DFT results

tetragonal GdPt₂Si₂ (space group P4/nmm)
functional: PBE
magnetic moment: 0.00 μB per atom